Formula, Symmetry, Case, Theory, Remark, Result
TiWS2Se2, P-6m2, -, r²SCAN, -, electronic density of states near the Fermi level (within about 0.2 eV) 0.312 states/eV per atom
Nb3RuN4, P3m1, -, PW91+SOC, -, electronic density of states near the Fermi level (within about 0.2 eV) 0.433 states/eV per atom
fluorite-type CoSi2, Fm-3m, -0.5% biaxial strain in the (111) plane, LDA, -, electronic density of states near the Fermi level (within about 0.2 eV) 0.338 states/eV per atom; Fermi-surface average of v_F 7.593 10⁵ m/s; strain energy per atom 0.738 meV/atom; mean in-plane normal stress in the tension-positive convention -1.953 GPa
IrCo2PdSi4, Pm, -, LDA, -, electronic density of states near the Fermi level (within about 0.2 eV) 0.284 states/eV per atom
MoP, P6_3/mmc, +1.5% biaxial strain in the (10-10) plane, LDA, -, electronic density of states near the Fermi level (within about 0.2 eV) 0.439 states/eV per atom
CoCuAl3, I4mm, -1% biaxial strain in the (001) plane, PBEsol, -, electronic density of states near the Fermi level (within about 0.2 eV) 0.423 states/eV per atom; strain energy per atom 1.622 meV/atom; mean in-plane normal stress in the tension-positive convention -1.652 GPa
SrFe2PbO6, P4/mmm, at 8 GPa, PBE, -, electronic density of states near the Fermi level (within about 0.2 eV) 0.267 states/eV per atom; spin polarisation near the Fermi level -11.69 %; largest single-site spin moment (m_max) 2.458 Bohr magnetons
SnGe7, Amm2, -1% uniaxial strain along [100], GFN1-xTB (tight binding), -, "electronic density of states near the Fermi level (within about 0.2 eV) 0.036 states/eV per atom; strain energy per atom 0.655 meV/atom; uniaxial stress (+ tensile, − compressive) -0.806 GPa"
NbWTe4, -, "atomically thin sheet, +1.5% biaxial strain in its plane", PBE, -, electronic density of states near the Fermi level (within about 0.2 eV) 0.679 states/eV per atom; strain energy per atom 3.981 meV/atom; avg. in-plane σ_2D (tension > 0) 1.091 N/m
Ni2Cu2N, P4/mmm, -0.8% uniaxial strain along [110], PBEsol, doubtful, electronic density of states near the Fermi level (within about 0.2 eV) 0.660 states/eV per atom; spin polarisation near the Fermi level -32.17 %
Nb3W4Mo, Cmm2, -, vdW-DF, -, electronic density of states near the Fermi level (within about 0.2 eV) 0.643 states/eV per atom
SrZrNi2Sb2, R3m, -, PBE, -, electronic density of states near the Fermi level (within about 0.2 eV) 0.227 states/eV per atom
HfZrTiN3, P3m1, "+3% biaxial strain in the (0001) plane, other dimensions held", vdW-DF2, "doubtful: the k-mesh, or the interpolation on it, may be too coarse", electronic density of states near the Fermi level (within about 0.2 eV) 0.382 states/eV per atom
La2MnCoSi2, P-4m2, -1% biaxial strain in the (001) plane, PW91, -, electronic density of states near the Fermi level (within about 0.2 eV) 0.879 states/eV per atom; spin polarisation near the Fermi level -54.22 %; largest single-site spin moment (m_max) 1.470 Bohr magnetons
CoNiSi4, P4/mmm, at 3 GPa, revPBE, -, electronic density of states near the Fermi level (within about 0.2 eV) 0.180 states/eV per atom
SrRuO3, Cmcm, -, PBE, -, electronic density of states near the Fermi level (within about 0.2 eV) 0.618 states/eV per atom
GeSi3, C2, -, PBEsol, doubtful, electronic density of states near the Fermi level (within about 0.2 eV) 0.099 states/eV per atom
RhCuAl2, C2/m, -, PBEsol, -, electronic density of states near the Fermi level (within about 0.2 eV) 0.347 states/eV per atom; Fermi-surface average of v_F 6.992 10⁵ m/s
IrCo3, Pmm2, -, r²SCAN, -, electronic density of states near the Fermi level (within about 0.2 eV) 0.799 states/eV per atom; Fermi-surface average of v_F 3.439 10⁵ m/s; spin polarisation near the Fermi level -38.62 %; largest single-site spin moment (m_max) 2.042 Bohr magnetons
Pd2Ge, P6_3/mmc, at 10 GPa, PBE, -, electronic density of states near the Fermi level (within about 0.2 eV) 0.495 states/eV per atom
Au3CuSn4, P2/m, "+3% uniaxial strain along [001], other dimensions held", r²SCAN, -, "electronic density of states near the Fermi level (within about 0.2 eV) 0.329 states/eV per atom; strain energy per atom 5.902 meV/atom; uniaxial stress (+ tensile, − compressive) 2.973 GPa"
MnPtNi6, P4/mmm, -, revPBE, -, electronic density of states near the Fermi level (within about 0.2 eV) 1.380 states/eV per atom; spin polarisation near the Fermi level -61.63 %; largest single-site spin moment (m_max) 3.374 Bohr magnetons
RhNiAl2, P4/mmm, -, PBE, -, electronic density of states near the Fermi level (within about 0.2 eV) 0.432 states/eV per atom; Fermi-surface average of v_F 4.699 10⁵ m/s; Voigt–Reuss–Hill shear modulus 77.86 GPa; Young's modulus (Voigt–Reuss–Hill average) 203.4 GPa; elastic modulus C11 243.1 GPa; elastic modulus C12 135.0 GPa
Ti2GaAl, P4/mmm, +4.5% uniaxial strain along [110], rVV10, -, electronic density of states near the Fermi level (within about 0.2 eV) 0.867 states/eV per atom; Fermi-surface average of v_F 3.376 10⁵ m/s
Sc6CoTe2, P-62m, "-1.5% uniaxial strain along [0001], other dimensions held", PBEsol, -, "electronic density of states near the Fermi level (within about 0.2 eV) 1.227 states/eV per atom; strain energy per atom 1.970 meV/atom; uniaxial stress (+ tensile, − compressive) -1.980 GPa"
ZrTi3Si3Ge, Pm, +2.4% biaxial strain in the (001) plane, r²SCAN, -, electronic density of states near the Fermi level (within about 0.2 eV) 0.285 states/eV per atom; strain energy per atom 14.83 meV/atom; mean in-plane normal stress in the tension-positive convention 6.192 GPa
siderite (FeCO3), -, -, r²SCAN, "doubtful: the run may have ended in a false, metastable or unconverged electronic or spin state", electronic density of states near the Fermi level (within about 0.2 eV) 0.822 states/eV per atom; spin polarisation near the Fermi level -100 %
TaSnSe2S2, -, atomically thin sheet, r²SCAN, -, electronic density of states near the Fermi level (within about 0.2 eV) 0.358 states/eV per atom
Zr3TaAl2C2, P3m1, "+1.5% uniaxial strain along [0001], other dimensions held", r²SCAN, -, "electronic density of states near the Fermi level (within about 0.2 eV) 0.340 states/eV per atom; strain energy per atom 2.759 meV/atom; uniaxial stress (+ tensile, − compressive) 3.620 GPa"
NbSi4C3Ge2, P3m1, -, GFN1-xTB (tight binding), -, electronic density of states near the Fermi level (within about 0.2 eV) 0.569 states/eV per atom
Al4NbRu5, P4/m, +1.5% shear strain between [110] and [001], PBEsol, -, electronic density of states near the Fermi level (within about 0.2 eV) 0.569 states/eV per atom; strain energy per atom 1.194 meV/atom; shear stress σ_s 1.861 GPa
Na2AgSn, P6_3/mmc, "+2.25% uniaxial strain along [0001], other dimensions held", PBE+D3(BJ), -, "electronic density of states near the Fermi level (within about 0.2 eV) 0.542 states/eV per atom; strain energy per atom 3.715 meV/atom; uniaxial stress (+ tensile, − compressive) 0.617 GPa"